| crystal | method | remark | result |
|---|---|---|---|
| tetragonal dinickel boride (110)/tetragonal diplatinum silicide (101) | r2SCAN+rVV10 | - | interface separation energy 4.34 J/m^2; minimum distance across the interface d_min 2.30 Å; CPD -0.25 eV |
| cubic tantalum carbide (100)/cubic vanadium dihydride (110) | r2SCAN+rVV10 | - | interface separation energy 2.35 J/m^2; minimum distance across the interface d_min 2.03 Å; CPD -0.26 eV |
| tetragonal ruthenium dioxide (100)/tetragonal Ba2ZnN2(001) | r2SCAN+rVV10 | this method failed a lab check: work of separation | interface separation energy 1.26 J/m^2 |
| film of gold(001) on SnO2-terminated barium stannate (001) | r2SCAN+rVV10 | this method failed a lab check: a work of adhesion's change between two substrates | work of interfacial separation per unit area 1.18 J/m^2; work of adhesion (lesser of the work of separation and twice the metal surface energy) 1.18 J/m^2; contact angle (CA) 99 degrees |
| P-6m2 WN(10-12) on Imma SiB3(100) | r2SCAN+rVV10 | this method failed a lab check: work of separation | interface separation energy 4.30 J/m^2 |
| hexagonal rhodium monotelluride (10-10)/orthorhombic Pd3B(010) | r2SCAN+rVV10 | - | interface separation energy 1.65 J/m^2; minimum distance across the interface d_min 2.54 Å; CPD 0.39 eV |
| I4/mcm W5Si3(110) on P63mc CdSe(11-20) | r2SCAN+rVV10 | this method failed a lab check: work of separation | interface separation energy 1.76 J/m^2 |
| LaSe3 bilayer | r2SCAN+rVV10 | this method failed a lab check: work of separation | separation work 0.346 J/m^2 |
| hexagonal yttrium disilicide (10-10)/tetragonal lanthanum fluorosulfide (001) | r2SCAN+rVV10 | this method failed a lab check: work of separation | interface separation energy 0.95 J/m^2 |
| F-43m NiMnSb(110) on C2/m Ni3Sn4(001) | r2SCAN+rVV10 | - | interface separation energy 1.92 J/m^2; minimum distance across the interface d_min 2.45 Å; CPD 0.11 eV |
| tetragonal TiAlN2(001) [rock salt (100)]/cubic NdMg2(100) | r2SCAN+rVV10 | - | interface separation energy 1.57 J/m^2; minimum distance across the interface d_min 2.59 Å; CPD -1.51 eV |
| silicon carbide (110) [F-43m]/rhombohedral manganese titanate (10-14) | r2SCAN+rVV10 | - | interface separation energy 2.97 J/m^2; minimum distance across the interface d_min 1.67 Å; interface dipole 1.08 eV |
| orthorhombic rubidium trisulfide (010)/hafnium oxide (110) [Pca21] | r2SCAN+rVV10 | - | interface separation energy 0.87 J/m^2; minimum distance across the interface d_min 2.57 Å; interface dipole -2.03 eV |
| hexagonal zinc(0001)/titanium dioxide (101) [P42/mnm] | r2SCAN+rVV10 | this method failed a lab check: work of separation | interface separation energy 0.78 J/m^2 |
| rhombohedral copper indium oxide (01-12)/orthorhombic CaNb2O4(010) | r2SCAN+rVV10 | - | interface separation energy 1.20 J/m^2; minimum distance across the interface d_min 2.25 Å; interface dipole 1.75 eV |
| film of tin(100) on yttrium monosilicide (010) | r2SCAN+rVV10 | this method failed its lab check | work of interfacial separation per unit area 1.71 J/m^2; work of adhesion (lesser of the work of separation and twice the metal surface energy) 1.19 J/m^2; contact angle (CA) 0 degrees |
| hexagonal potassium arsenide (10-10)/orthorhombic cadmium diphosphide (110) | r2SCAN+rVV10 | - | interface separation energy 0.92 J/m^2; minimum distance across the interface d_min 2.52 Å; interface dipole -2.21 eV |
| orthorhombic silver sulfate (111)/cubic magnesium oxide (100) | r2SCAN+rVV10 | - | interface separation energy 0.71 J/m^2; minimum distance across the interface d_min 2.13 Å; interface dipole 0.37 eV |
| film of CuZn(110) on vanadium nitride (110) | r2SCAN+rVV10 | - | work of interfacial separation per unit area 2.74 J/m^2; work of adhesion (lesser of the work of separation and twice the metal surface energy) 2.74 J/m^2; contact angle (CA) 46 degrees; separation between the metal and substrate slabs 2.06 Å |
| cubic indium oxide (110)/tetragonal hafnium oxide (100) | r2SCAN+rVV10 | - | interface separation energy 2.88 J/m^2; minimum distance across the interface d_min 2.08 Å; interface dipole -0.01 eV |
| monoclinic yttrium orthosilicate (11-1)/monoclinic hexaindium heptasulfide (001) | r2SCAN+rVV10 | - | interface separation energy 0.68 J/m^2; minimum distance across the interface d_min 2.15 Å; interface dipole -1.12 eV |
| cubic Ni3Ge(111)/cubic calcium fluoride (111) | r2SCAN+rVV10 | this method failed a lab check: work of separation | interface separation energy 0.45 J/m^2 |
| trigonal SrZn2P2(0001)/cubic lead sulfide (111) | r2SCAN+rVV10 | - | interface separation energy 0.68 J/m^2; minimum distance across the interface d_min 2.31 Å; interface dipole 1.05 eV |
| tetragonal copper gallium diselenide (110)/tetragonal Ga2AsP(100) [zincblende (110)] | r2SCAN+rVV10 | - | interface separation work (W_sep) 1.56 J/m^2; closest atomic contact across the interface 2.21 Å; interface dipole 0.03 eV |
| hexagonal cadmium sulfide (10-10)/trigonal CaMg2As2(10-11) | r2SCAN+rVV10 | - | interface separation energy 0.72 J/m^2; minimum distance across the interface d_min 2.43 Å; interface dipole 1.65 eV |
| hexagonal rhodium monotelluride (10-11)/orthorhombic Cs2P3(001) | r2SCAN+rVV10 | this method failed a lab check: work of separation | interface separation energy 0.39 J/m^2 |
| tetragonal tungsten monoboride (001)/hexagonal tungsten disulfide (0001) | r2SCAN+rVV10 | this method failed a lab check: work of separation | interface separation energy 0.65 J/m^2 |
| tetragonal thulium oxyiodide (001)/tetragonal copper cadmium tin sulfide (001) | r2SCAN+rVV10 | - | interface separation energy 0.33 J/m^2; minimum distance across the interface d_min 3.30 Å; interface dipole -0.43 eV |
| trigonal CaMg2Sb2(0001)/orthorhombic strontium hydride (100) | r2SCAN+rVV10 | - | interface separation energy 0.93 J/m^2; minimum distance across the interface d_min 1.88 Å; interface dipole -0.02 eV |
| monoclinic Ta2Te3(20-1)/cubic beryllium telluride (110) | r2SCAN+rVV10 | this method failed a lab check: work of separation | interface separation energy 0.21 J/m^2 |
| cubic thallium chloride (110)/orthorhombic yttrium fluoride (010) | r2SCAN+rVV10 | - | interface separation energy 0.32 J/m^2; minimum distance across the interface d_min 2.80 Å; interface dipole -0.47 eV |
| P21/c LaTaO4(001) on F-43m GaSb(110) | r2SCAN+rVV10 | - | interface separation energy 0.46 J/m^2; minimum distance across the interface d_min 1.89 Å; interface dipole -1.19 eV |